According to HSE06, a NbMo₄(110) slab [#87] (15.0 Å film) has a calculated band gap E_g of 0.00 eV.